1. interstitial-type O defect near the boundary of non-crystalline Al2O3 on non-crystalline SiO2, 2.6 Å into the amorphous Al2O3 from interface 1, bonded to 1 Al + 1 Si at charge +1, bonded to 1 Al + 1 Si at charge -2: HISS (remark: one site in one model; shallow levels aren't counted; includes a wider rearrangement of the stack; the defect moves or rebonds away from this site; its depth differs with its charge) stable charge state at the a-Al2O3 VBM 1 e, charge state of lowest formation energy at the conduction band minimum of amorphous Al2O3 -2 e